{"formula": "wurtzite GaN", "sg": "P63mc", "case": "B on Ga's site next to Li on Ga's site, charge -2, atom: Li with 4 N at 2.01 to 2.14 Å, part of the defect", "xc": "r2SCAN", "Li Bader charge q (ground state) [e]": 0.84}
{"formula": "additional lithium atom in the amorphous Ru50Ti50 matrix", "case": "relaxed from the largest voids, site-averaged", "xc": "r2SCAN", "remark": "a learned potential made the glass", "electrons lost by Li at its resting site (Bader analysis) [e]": 0.81, "atoms-in-molecules (AIM) volume of Li at its stable site [Å³]": 3.0, "μ(Li) at the equilibrium site [Bohr magnetons]": 0, "dNN of Li at its relaxed site [Å]": 2.41}
{"formula": "orthorhombic iridium monosilicide (IrSi)", "sg": "Pnma", "case": "lithium diffusion via vacancies, Si-substitutional, in a pair with V_Si, axes chosen so that c > a > b", "xc": "r2SCAN", "net atomic charge of Li from Bader analysis, lowest-energy state [e]": 0.85, "Li magnetic moment in the lowest-energy configuration [Bohr magnetons]": 0, "relaxation volume Ω_rel of the lowest-energy state [Å³]": -3.5, "shortest Li-Ir distance in the lowest-energy state [Å]": 2.53, "shortest Li-Si distance in the lowest-energy state [Å]": 2.59}
{"formula": "Ti2CN", "sg": "I41/amd", "case": "interstitial Li, an ordered alloy", "xc": "r2SCAN", "net Bader charge of lithium [e]": 0.77, "μ(Li) [Bohr magnetons]": 0, "relaxation volume ΔV_rel [Å³]": 8.6, "shortest lithium-nitrogen distance [Å]": 1.81, "shortest lithium-carbon distance [Å]": 1.92, "shortest lithium-titanium distance [Å]": 2.05}
{"formula": "TiC", "sg": "Fm-3m", "case": "Li migration by the vacancy mechanism, on Ti's site, paired with a vacancy of Ti", "xc": "r2SCAN", "QTAIM (Bader) net atomic charge of Li at the saddle point [e]": 0.81, "m_Li at the TS [Bohr magnetons]": 0, "V_rel (saddle point) [Å³]": 6.8, "shortest Li-C interatomic distance at the saddle point [Å]": 1.86}
{"formula": "hexagonal titanium diboride (TiB2)", "sg": "P6/mmm", "case": "lithium diffusion via vacancies, Ti-site substitutional–vacancy pair, vacancy also on the Ti site", "xc": "r2SCAN", "net atomic charge of Li from Bader analysis, lowest-energy state [e]": 0.87, "Li magnetic moment in the lowest-energy configuration [Bohr magnetons]": 0, "relaxation volume Ω_rel of the lowest-energy state [Å³]": -1.7, "shortest Li-B distance in the lowest-energy state [Å]": 2.36, "shortest Li-Ti distance in the lowest-energy state [Å]": 3.01}